Calculated properties

| crystal | space group | theory | G_VRH [GPa] | Young's modulus (Voigt–Reuss–Hill average) [GPa] | elastic constant C11 [GPa] | elastic constant C12 [GPa] | elastic constant C13 [GPa] | elastic constant C33 [GPa] |
|---|---|---|---|---|---|---|---|---|
| Cu15Co | P-6m2 | SevenNet-0 (machine-learned potential) | 41.37 | 113.2 | 193.7 | 117.1 | 108.7 | 228.3 |